Computed values

We ran DD-PBE0 on interstitial O in amorphous In-Ga-Zn oxide (In:Ga:Zn = 4:1:1) (at a site where it rests at charge 0 as a peroxide ion, with O bonded to Zn at 2.04 Å, In at 2.20 Å, In at 2.46 Å, and O bonded to In at 2.10 Å, In at 2.35 Å) (remark: a learned potential made the glass; not checked against measurements, and a related check on crystals missed; a single hole may be bound too weakly; one site in one model) and found that its E_CBM - E(0/−) is 0.62 eV, its E_CBM - E(−/2−) is 1.54 eV, its E(0/−) - E_VBM is 2.26 eV and its E(−/2−) - E_VBM is 1.33 eV.
When interstitial O in amorphous In-Ga-Zn oxide (In:Ga:Zn = 4:2:3) (at a site where it rests at charge 0 as a peroxide ion, with O bonded to Zn at 1.91 Å, Zn at 2.05 Å, and O bonded to In at 2.13 Å, In at 2.28 Å, In at 2.52 Å) is calculated with HISS (remark: a learned potential made the glass; not checked against measurements, and a related check on crystals missed; a single hole may be bound too weakly; one site in one model), the E_CBM - E(0/−) is -0.50 eV, the E_CBM - E(−/2−) is 1.40 eV, the E(0/−) - E_VBM is 3.52 eV and the E(−/2−) - E_VBM is 1.62 eV.
When a-InGaZnO (In:Ga:Zn = 1:3:6) with one O atom replaced by F (at an O site originally bonded to Ga at 1.85 Å, Zn at 1.96 Å, Zn at 2.05 Å, In at 2.63 Å) is calculated with DD-PBE0 (remark: a learned potential made the glass; not checked against measurements; one site in one model), the E_CBM - E(+/−) is 0.00 eV.
When a-InGaZnO (In:Ga:Zn = 2:2:1) with one O atom replaced by Cl (at an O site originally bonded to In at 2.04 Å, In at 2.06 Å, In at 2.07 Å) is calculated with DD-PBE0 (remark: a learned potential made the glass; not checked against measurements; one site in one model), the E_CBM - E(+/−) is -0.29 eV.